## PbAt₂ in R3̄m, freestanding sheet, 3 layers thick
r2SCAN+rVV10+SOC results
calculated band-gap energy: 0.8 eV

## HfZrCu6 in Pmm2
HSEsol results
electronic density of states near the Fermi level (within about 0.4 eV): 0.406 states/eV per atom

## CsRbNa₂Se₂ in P4mm, neutral sodium interstitial, 24-atom supercell, referenced to the pure elements
PBEsol results
defect formation energy: 1.7 eV

## NbWTi2O8 in Cmm2, neutral Ti vacancy (site 1 of 2), 24-atom cell, from the pure elements
HSE06 results
remark: doubtful: it includes the strain energy of another functional's geometry
defect formation energy: 3.2 eV